compound  theory  remark  result
splitting of surface-bound AlH(N(CH3)3) into surface-bound AlH and N(CH3)3 fragments on the (111) face of nickel  harmonic transition-state theory on r²SCAN+rVV10//rev-vdW-DF2  the same calculation in rev-vdW-DF2 missed its lab check on barriers; only an estimate, as no saddle converged; further bonds break past the saddle  log10 of the forward rate constant in s⁻¹ at 200 °C 1.7; log10 of the forward rate constant in s⁻¹ at 300 °C 3.9; log10 of the forward rate constant in s⁻¹ at 400 °C 5.4; log10 of the reverse rate constant in s⁻¹ at 300 °C, per site at unit coverages 5.3
dissociation step Al(CH3CH(CH2)CH3)3Cl(ad) → Al(CH3CH(CH2)CH3)3(ad) + Cl(ad) on the Al-terminated γ-TiAl(110) slab  harmonic transition-state theory on optB88-vdW//rev-vdW-DF2  the same calculation in rev-vdW-DF2 missed its lab check on barriers  log10 of the forward rate constant in s⁻¹ at 200 °C 6.5; log10 of the forward rate constant in s⁻¹ at 300 °C 7.8; log10 of the forward rate constant in s⁻¹ at 400 °C 8.7; log10 of the reverse rate constant in s⁻¹ at 300 °C, per site at unit coverages 11.5
the reaction CH3Cl* → CH3* + Cl* on Ru/Si-terminated CsCl-type RuSi(110)  harmonic transition-state theory on optB88-vdW//rev-vdW-DF2  the same calculation in rev-vdW-DF2 missed its lab check on barriers  log10 of the forward rate constant in s⁻¹ at 200 °C 1.8; log10 of the forward rate constant in s⁻¹ at 300 °C 3.8; log10 of the forward rate constant in s⁻¹ at 400 °C 5.3; log10 of the reverse rate constant in s⁻¹ at 300 °C, per site at unit coverages -1.2; log10 of the reactive sticking probability at 300 °C -7.4
the reaction Al(CH3)3Cl* → Al(CH3)2Cl* + CH3* on Ru(0001)  harmonic transition-state theory on rev-vdW-DF2  this method missed its lab check on barriers; a bond is so stretched that an adsorbate may be little more than its pieces; the path may not begin at the reactant's pose; only an estimate, as no saddle converged; further bonds break past the saddle  log10 of the forward rate constant in s⁻¹ at 200 °C -1.2; log10 of the forward rate constant in s⁻¹ at 300 °C 1.3; log10 of the forward rate constant in s⁻¹ at 400 °C 3.1
surface reaction CH3NC(CH3)NCH2* → CH2NC(CH3)NCH2* + H* on the Ni-terminated δ-Ni2Si(100) surface (axes b < a < c)  harmonic transition-state theory on optB88-vdW//rev-vdW-DF2  the same calculation in rev-vdW-DF2 missed its lab check on barriers  log10 of the forward rate constant in s⁻¹ at 200 °C 0.6; log10 of the forward rate constant in s⁻¹ at 300 °C 2.5; log10 of the forward rate constant in s⁻¹ at 400 °C 3.9; log10 of the reverse rate constant in s⁻¹ at 300 °C, per site at unit coverages 8.3; log10 of the reactive sticking probability at 300 °C 0.0
SiH3N(CH3)2(ads) → SiH2N(CH3)2(ads) + H(ads) on the W(110) surface  harmonic transition-state theory on r²SCAN+rVV10//rev-vdW-DF2  the same calculation in rev-vdW-DF2 missed its lab check on barriers; it probably has a faster way to split  log10 of the forward rate constant in s⁻¹ at 200 °C 12.6; log10 of the forward rate constant in s⁻¹ at 300 °C 12.7; log10 of the forward rate constant in s⁻¹ at 400 °C 12.8; log10 of the reverse rate constant in s⁻¹ at 300 °C, per site at unit coverages 9.7; log10 of the reactive sticking probability at 300 °C 0.0
the reaction SiH2CH2CHCH2* → CH2CHCH2* + SiH2* on Si-terminated NiSi2(111)  harmonic transition-state theory on RPBE//rev-vdW-DF2  no saddle, as the path falls straight to the products  log10 of the forward rate constant in s⁻¹ at 200 °C 4.0; log10 of the forward rate constant in s⁻¹ at 300 °C 5.7; log10 of the forward rate constant in s⁻¹ at 400 °C 6.9; log10 of the reverse rate constant in s⁻¹ at 300 °C, per site at unit coverages 8.0
elementary step AlClF2* + * → AlClF* + F* on Al3Ti(110) with Al termination  harmonic transition-state theory on optB88-vdW//rev-vdW-DF2  the same calculation in rev-vdW-DF2 missed its lab check on barriers  log10 of the forward rate constant in s⁻¹ at 200 °C 6.2; log10 of the forward rate constant in s⁻¹ at 300 °C 7.4; log10 of the forward rate constant in s⁻¹ at 400 °C 8.2; log10 of the reverse rate constant in s⁻¹ at 300 °C, per site at unit coverages 11.5; log10 of the reactive sticking probability at 300 °C 0.0